* tetragonal B2PN in P-4m2, no. 115, -1.6% biaxial strain in the (001) plane: GFN1-xTB (tight binding) volume 8.7 Å³/atom